Calculated properties

Within B3LYP-D4/C-PCM, the second intermediate in the aqueous cleavage of the Si-Sb bond of SiH2(OH)-SbH2 (a cluster model of antimony-doped silicon) by HF2⁻ (3 further explicit waters, etchant at 1 mol/L, associative path; at this point: with the bond broken and a new group on the center) is found to have a distance between the central Si and the leaving Sb of 4.137 Å, a Si–F bond distance (new bond) of 1.631 Å and an angle between the newly formed bond and the leaving-group bond of 155 °.
the first transition state in the aqueous oxidation of the Si-Sb bond of SiH2(OH)-SbH2 (a cluster model of antimony-doped silicon) by HO2⁻ (3 further explicit waters, etchant at 1 mol/L, multistep oxidation; at this point: Si-O forms) was studied in B3LYP-D4/C-PCM, where its distance between the central Si and the leaving Sb equals 2.594 Å, its unsigned wavenumber of the imaginary mode equals 78 cm-1, its silicon–oxygen separation along the forming bond equals 2.498 Å and its angle θ between the incipient bond and the bond to the leaving group (LG) equals 78 °.
the third transition state in the aqueous cleavage of the Si-Sb bond of SiH2(OH)-SbH2 (a cluster model of antimony-doped silicon) by OH⁻ (3 further explicit waters, etchant at 1 mol/L, associative path; at this point: H transfer) was studied in B3LYP-D4/C-PCM, where its distance between the central Si and the leaving Sb equals 4.235 Å and its unsigned wavenumber of the imaginary mode equals 1186 cm-1.
the third transition state in the aqueous cleavage of the Si-Sb bond of SiH2(OH)-SbH2 (a cluster model of antimony-doped silicon) by HF (3 further explicit waters, etchant at 1 mol/L, associative path; at this point: H transfer) was studied in B3LYP-D4/C-PCM, where its distance between the central Si and the leaving Sb equals 4.217 Å and its unsigned wavenumber of the imaginary mode equals 1115 cm-1.